{"compound": "MoTe2 (molybdenum(IV) telluride)", "space_group": "#11", "system": "two-dimensional crystal, 3 layers", "method": "PBE+D3(BJ)", "density of states within about 0.2 eV of the Fermi level [states/eV per atom]": 0.318}
{"compound": "(100)-oriented ScAuGe surface", "space_group": "#129", "system": "7.1 Å film", "method": "DFT-PBE", "density of states within about 0.2 eV of the Fermi level [states/eV per atom]": 0.730}
{"compound": "(110)-oriented Cu4OSe surface", "space_group": "#215", "system": "9.9 Å film", "method": "DFT-PBEsol", "mean distance to the nearest neighbour [Å]": 1.968, "distance between the film's outermost nuclei [Å]": 6.424, "shortest distance between two atoms [Å]": 1.867}
{"compound": "(010)-oriented ordered Hf0.5Zr0.5O2 surface", "space_group": "#59", "system": "5.4 Å film", "method": "LAK", "remark": "doubtful: it includes the strain energy of another functional's geometry", "surface energy [J/m2]": 1.93}